According to r2SCAN on HSE06 geometries, the Co_Ga defect in indium gallium zinc oxide (InGaZnO4) [P2/m] (Ga and Zn ordered in rows, charge +1, spin 3/2, about Cs symmetry, nucleus: O with 1 Co at 1.84 Å and 3 In at 2.31 to 2.32 Å, 1.84 Å from the atom with the most spin) (remark: the ground state is unsure) has an e²qQ/h for ¹⁷O of -5.75 MHz and a N↑ − N↓ in the atom's Voronoi cell of 0.001 electrons. According to HSE06-D3(BJ)//r2SCAN+rVV10, the etch step (*O)2SiF2 + H2O(g) → (*O)SiF2(OH) + *OH (H2O breaking the Si-O back bond; once the site has reacted with 1 HF) on amorphous SiO2 with 1.4 free OH per nm² (at the Si that starts bonded to F at 1.58, F at 1.58, O at 1.59 and O at 1.60 Å, whose 1.60 Å bond breaks, 1.45 nm² cell) (remark: one patch of a glass that a learned potential made; one site of one small amorphous model; the surface is metastable, as it has a lower form) has a calculated pre-reaction bandgap of the thin slab with surface states of 7.01 eV, an E_HOMO − E_vac of the slab before reaction of -9.08 eV, a LUMO level of the slab before the etch step (E_vac = 0) of -2.07 eV, a calculated Eg of the thin slab at the TS, surface states included of 6.95 eV and a calculated HOMO–LUMO gap of the thin slab with the reaction products adsorbed, including surface states of 7.06 eV. According to rev-vdW-DF2, the reaction Ru(C6H6)(chd)* → Ru(cyclo[CH2CHCHCHCHCH])(C6H6)* + H* on Ru(10-15) (chd: 1,3-cyclohexadiene) (remark: DFT didn't follow the whole path) has a C–H distance in the transition state, breaking bond of 1.10 Å, a modulus of the imaginary harmonic frequency of the transition structure on a rigid slab of 106 cm⁻¹, a transition-state net Bader charge of the adsorbate of -0.73 e and a ZPE correction to Ea,fwd of -0.07 eV. At the optB88-vdW//rev-vdW-DF2 level, the Mo(CH2CHCH2)4/O3 process for Mo, Mo(CH2CHCH2)4(g) + 8 O3(g) → Mo(s) + 12 CO2(g) + 10 H2(g) (remark: this method missed its lab check, putting depositions too far uphill) shows a reaction energy (electronic) of -58.92 eV, a ΔG at 200 °C with each gas at 1 bar of -68.31 eV, a ΔG at 300 °C with each gas at 1 bar of -69.97 eV and a ΔG at 400 °C with each gas at 1 bar of -71.63 eV. According to r2SCAN on HSE06 geometries, the Mo_Hf defect in monoclinic HfO2 (charge 0, spin 1, about C1 symmetry, nucleus: O with 3 Hf at 2.16 to 2.24 Å and 1 Mo at 2.19 Å, 2.19 Å from the atom with the most spin) has an e²qQ/h for ¹⁷O of -1.73 MHz and a N↑ − N↓ in the atom's Voronoi cell of 0.022 electrons.